First-principles data

Compound & Space group & Theory & Incompressibility [GPa] \\
\hline
monoclinic Rb3TlCl6 & P2_1/c & r²SCAN+rVV10 & 19 \\